Computed values

[Hf(OH)₅(H₂O)]⁻ dissolved in water, octahedral coordination, spin singlet by B3LYP-D4/C-PCM with no outer waters -> shortest Hf–O(hydroxide) distance 2.040 Å, maximum Hf–O bond length to a hydroxide ligand 2.103 Å, r(Hf–O_water) 2.420 Å